DFT results

[PBEsol] Ta4CoRu7Al4 [P-43m]: electronic DOS in a window of about ±0.4 eV centered on the Fermi energy = 0.210 states/eV per atom, spin polarisation in the vicinity of the Fermi level = 14.87 %, largest atomic spin magnetic moment = 0.844 Bohr magnetons, formation energy referenced to the Fm3̄m phases of TaCo₂Al and TaRu₂Al = 18.47 meV/atom
[v2-sregTM] TiCoAl [P6₃/mmc, hexagonal], gallium on the aluminum site (site 1 of 2), 1 in every 12 substituted (remark: doubtful: the average over energy may be far from the value at the Fermi level itself, and can even change the other way): electronic DOS in a window of about ±0.4 eV centered on the Fermi energy = 0.383 states/eV per atom
[r2SCAN] PtSeTe [P21/m], neutral Pt-on-Te antisite, 24-atom cell: electronic DOS in a window of about ±0.4 eV centered on the Fermi energy = 0.281 states/eV per atom
[LDA] tellurium [Pm3̄m, cubic]: electronic DOS in a window of about ±0.4 eV centered on the Fermi energy = 0.585 states/eV per atom